DFT results

When a neutral Ba-site vacancy in tetragonal BaCa3Se4 (#123) (32-atom cell) is calculated with DFT (r2SCAN), the avg. 1NN radial relaxation around the defect (+ outward, − inward) is -0.051 Å and the maximum host-atom displacement is 0.082 Å.
When a neutral Ba-site vacancy (next to 8 Ba, 3 Ge and 4 Sn) in monoclinic Ba2SnGe (#11) (32-atom cell) is calculated with DFT (r2SCAN), the avg. 1NN radial relaxation around the defect (+ outward, − inward) is -0.029 Å and the maximum host-atom displacement is 0.167 Å.
When neutral Zn on the W site (site 1 of 3) in monoclinic MgZn3W4O16 (#3) (24-atom cell) is calculated with DFT (r2SCAN), the avg. 1NN radial relaxation around the defect (+ outward, − inward) is 0.078 Å and the maximum host-atom displacement is 0.117 Å.
When a neutral C vacancy (next to 3 Al and 3 Zr) in Al4HfZr2C6 (R-3m) (52-atom cell) is calculated with DFT (r2SCAN), the avg. 1NN radial relaxation around the defect (+ outward, − inward) is 0.109 Å and the maximum host-atom displacement is 0.158 Å.
When a neutral Au vacancy (site 1 of 3) in Ni3Au3InSn5 (P3m1) (36-atom cell) is calculated with DFT (r2SCAN), the avg. 1NN radial relaxation around the defect (+ outward, − inward) is -0.084 Å and the maximum host-atom displacement is 0.109 Å.
We ran DFT (r2SCAN) on neutral Pd on the Co site (next to 2 Co, 4 Fe and 6 Pd) in orthorhombic Fe3Co2Pd4Ni3 (#25) (48-atom cell) and found that its avg. 1NN radial relaxation around the defect (+ outward, − inward) is 0.045 Å and its maximum host-atom displacement is 0.060 Å.
We ran DFT (r2SCAN) on a neutral Ni-site vacancy in cubic Ni6In2N (#225) (36-atom cell) and found that its avg. 1NN radial relaxation around the defect (+ outward, − inward) is 0.103 Å and its maximum host-atom displacement is 0.110 Å.
We ran DFT (r2SCAN) on a neutral Pt vacancy in SrPt2Zn4 (P42/mnm) (28-atom cell) and found that its avg. 1NN radial relaxation around the defect (+ outward, − inward) is -0.001 Å and its maximum host-atom displacement is 0.105 Å.
We ran DFT (r2SCAN) on a neutral Ti vacancy in ZrTi2N (Cmmm) (36-atom cell) and found that its avg. 1NN radial relaxation around the defect (+ outward, − inward) is 0.128 Å and its maximum host-atom displacement is 0.130 Å.
We ran DFT (r2SCAN) on a neutral W-site vacancy (next to 3 Mo and 5 W) in monoclinic TaW4Mo (#11) (24-atom cell) and found that its avg. 1NN radial relaxation around the defect (+ outward, − inward) is -0.018 Å and its maximum host-atom displacement is 0.050 Å.
When neutral Pt on the Hf site (next to 6 S) in trigonal Hf2PtS4Se2 (#156) (36-atom cell) is calculated with r²SCAN+D3(BJ), the avg. 1NN radial relaxation around the defect (+ outward, − inward) is -0.098 Å and the maximum host-atom displacement is 0.108 Å.
We ran DFT (r2SCAN) on neutral Nb on the Ir site in tetragonal Ta2NbIr (#131) (32-atom cell) and found that its avg. 1NN radial relaxation around the defect (+ outward, − inward) is 0.017 Å and its maximum host-atom displacement is 0.022 Å.